Computed values

compound	case	functional	length of the Ca–O(H) bond [angstrom]	length of the shortest Ca–OH₂ bond [angstrom]	longest Ca–OH2 bond length [angstrom]
aqueous [Ca(OH)2(H2O)6]	distorted dodecahedral, singlet	B3LYP-D4/C-PCM with no outer waters	2.390	2.427	2.595